First-principles data

DFT-LDA predicts that ordered Ta3WSe0.5S0.5Te7 [Pm] (remark: doubtful: it includes the strain energy of another functional's geometry) has an energy of mixing from Ta3WSeTe7 and Ta3WSTe7 in the R3m structure of -1.107 meV/atom.